First-principles data

a free-standing (001) film of 4 cation layers cut from non-polar orthorhombic (Pbcn) Hf0.5Zr0.5O2, indexed on a 5.0 × 5.7 × 5.2 Å cell, Hf and Zr in alternate planes, bare
functional: r²SCAN+rVV10
remark: not checked against measurements; the k-mesh can miss a band edge
ionisation energy (mean of both faces): 6.90 eV
electron affinity (mean of both faces): 2.86 eV
calculated band gap (counting any surface states): 4.04 eV

vacuum-separated ZrO<sub>2</sub> (001) slab containing 6 cation planes and constructed from the non-centrosymmetric orthorhombic structure (space group Pca2_1), c-axis polarization, 1×2 surface periodicity, positive face gaining and negative face losing 1 O²⁻ per 53 Å²
functional: one-shot HSE06 on r²SCAN+rVV10 orbitals and geometries
remark: this method missed its lab check; the k-mesh can miss a band edge
ionisation energy (from the bulk band edge, polarization's positive face): 8.14 eV
ionisation energy (from the bulk band edge, polarization's negative face): 8.74 eV

a free-standing (100) film of 3 cation layers cut from polar orthorhombic (Pca21) HfO2, polar axis c, bare
functional: one-shot HSE06 on r²SCAN+rVV10 orbitals and geometries
remark: this method missed its lab check; it may have no barrier to the lower form; only metastable; the k-mesh can miss a band edge
ionisation energy (from the bulk band edge, mean of both faces): 8.35 eV